DFT results

According to vdW-DF-cx, Au2ZnGeS4 [I-42m] (remark: without LO-TO splitting) has an ω_max(Γ) of 344 cm-1.